First-principles data

MoCoP (Pnma), (1 0 0) surface, 11.5 Å thin film by SevenNet-l3i5 (machine-learned potential) => surface energy 2.45 J/m2
CaAs<sub>2</sub> (P2<sub>1</sub>/m) by WC (remark: doubtful: it includes the strain energy of another functional's geometry) => energy of formation -0.75 eV/atom
Hf4BN2 (Cmcm), neutral H interstitial, 42-atom cell by DFT (PBEsol) (remark: doubtful: the average over energy may be far from the value at the Fermi level itself, and can even change the other way) => density of states within about 0.4 eV of the Fermi level 0.345 states/eV per atom
SnSi<sub>8</sub>C (R3m), (11-20) surface, 5.6 Å thin film by DFT-LDA => density of states within about 0.2 eV of the Fermi level 0.121 states/eV per atom
In<sub>7</sub>AlN<sub>8</sub> (P3m1), neutral oxygen at an interstitial site, 48-atom cell, μ<sub>i</sub> = μ<sub>i</sub>(pure element) by DFT-LDA (remark: doubtful: it includes the strain energy of another functional's geometry) => defect formation energy -1.56 eV
SrAgBi (P6<sub>3</sub>mc), (11-20) surface, 9.8 Å thin film by DFT (PBEsol) => mean distance to the nearest neighbour 2.962 Å, distance between the film's outermost nuclei 7.701 Å, shortest distance between two atoms 2.859 Å
Y<sub>3</sub>Ag<sub>2</sub>PdSi<sub>2</sub>Ge (Amm2) by DFT-LDA => density of states within about 0.4 eV of the Fermi level 0.413 states/eV per atom
Mg<sub>4</sub>CdTe<sub>5</sub> (Cm), neutral magnesium-site vacancy (site 3 of 4), 30-atom cell, μ<sub>i</sub> = μ<sub>i</sub>(pure element) by DFT (PBEsol) => defect formation energy 4.01 eV
ScZr<sub>2</sub>As (Cmcm), phosphorus incorporated on the arsenic sublattice, on 1 of 6 sublattice sites by hybrid DFT (HSE06) (remark: doubtful: it includes the strain energy of another functional's geometry) => substitution energy -0.34 eV
TaNb4Se2S2 (C2/m), neutral S interstitial, 27-atom cell by DFT (r2SCAN) => density of states within about 0.4 eV of the Fermi level 0.471 states/eV per atom
AuAgSn<sub>2</sub> (P2<sub>1</sub>/m), (0 1 0) surface, 4.3 Å thin film by DFT (PBEsol) => mean distance to the nearest neighbour 2.746 Å, distance between the film's outermost nuclei 3.225 Å, shortest distance between two atoms 2.728 Å
CoNiAl<sub>6</sub> (P-6m2), zinc incorporated on the aluminum sublattice (next to 3 Ni), doped with 4.17% zinc by DFT-LDA => density of states within about 0.4 eV of the Fermi level 0.326 states/eV per atom
Mg<sub>4</sub>Zn<sub>3</sub> (P6/mmm), neutral magnesium-site vacancy (14-fold site), zinc-rich, 42 atoms/cell by DFT (r2SCAN) (remark: doubtful) => defect formation energy 0.86 eV
In<sub>3</sub>BiTe<sub>4</sub> (I4/mmm), (1 0 0) surface, 9.4 Å thin film by DFT-LDA => density of states within about 0.2 eV of the Fermi level 0.622 states/eV per atom
CaLa<sub>2</sub>Pd, film with its surfaces parallel to the (100) planes, thickness t ≈ 11 Å (ordered-cell indices), Ba substitution at the outermost Ca sites by DFT (PBEsol) => calculated band gap 0.00 eV
HfNbCN (P3m1), (11-20) surface, 6.2 Å thin film by DFT (r2SCAN) => mean distance to the nearest neighbour 2.098 Å, distance between the film's outermost nuclei 4.723 Å, shortest distance between two atoms 1.970 Å
Y<sub>2</sub>Zn<sub>3</sub>Ge (Fmmm) by DFT-LDA => density of states within about 0.4 eV of the Fermi level 0.536 states/eV per atom
Co<sub>2</sub>Ag<sub>2</sub>Cu (R3m), neutral cobalt-site vacancy (next to 6 Ag and 6 Co), 35-atom cell, μ<sub>i</sub> = μ<sub>i</sub>(pure element) by PET-OMat-S (machine-learned potential) => defect formation energy 0.32 eV
Pb<sub>2</sub>Cl<sub>5</sub>F (I4mm) by hybrid DFT (HSE06) => hole mass (harmonic mean over directions) 0.928 m_e
Al<sub>2</sub>PAs (R-3m) by DFT-LDA => density of states within about 0.4 eV of the Fermi level 0.332 states/eV per atom
pyrochlore Lu<sub>2</sub>Zr<sub>2</sub>O<sub>7</sub> (Fd-3m) by hybrid DFT (HSE06) => median energy of the optical transitions 10.14 eV
RuNi3Si4 (R3) by optB86b-vdW => density of states within about 0.4 eV of the Fermi level 0.305 states/eV per atom
Co<sub>2</sub>PtNi (I4/mmm), (1 0 0) surface, 3.6 Å thin film by WC (remark: doubtful: it includes the strain energy of another functional's geometry) => surface energy 2.77 J/m2
Cd<sub>5</sub>SSe<sub>4</sub> (I-4m2) by optB86b-vdW (remark: doubtful: it includes the strain energy of another functional's geometry) => energy of formation -0.58 eV/atom
Cd<sub>2</sub>OSe (Cmc2<sub>1</sub>), (1 1 0) surface, 10.8 Å thin film by HSEsol (remark: doubtful: this k-mesh is coarse for a metal) => ionization energy 6.21 eV
CeCoSb2 (P4/nmm), (101) surface, 11.8 Å film by DFT (PBEsol) => net moment 0.16 μB/atom
Ni<sub>2</sub>AuCu (I-4m2), (1 0 0) surface, 5.5 Å thin film by DFT-LDA (remark: doubtful) => spin polarisation near the Fermi level -65.66 %
LaYPd<sub>5</sub>Ga<sub>2</sub> (P4/mmm), silicon incorporated on the gallium sublattice, on 1 of 8 sublattice sites by optB88-vdW => density of states within about 0.4 eV of the Fermi level 0.498 states/eV per atom
Sn<sub>2</sub>Te<sub>2</sub>Se (R-3m), two-dimensional (2D) nanosheet, layer count 2 by r²SCAN+rVV10 (remark: doubtful: the k-mesh, or the interpolation on it, may be too coarse) => density of states within about 0.2 eV of the Fermi level 0.423 states/eV per atom
Y<sub>2</sub>Ni<sub>3</sub>Cu (P6<sub>3</sub>/mmc), neutral nickel-site vacancy, 36-atom simulation cell by HISS => density of states within about 0.4 eV of the Fermi level 0.390 states/eV per atom
Nb<sub>14</sub>MoIn (P4/mmm), neutral niobium-site vacancy (site 5 of 5), 32-atom simulation cell by hybrid DFT (HSE06) => density of states within about 0.4 eV of the Fermi level 0.853 states/eV per atom
Sn<sub>2</sub>BiSbTe<sub>5</sub> (Cm), (0 1 0) surface, 6.2 Å thin film by rSCAN => ionization energy 4.68 eV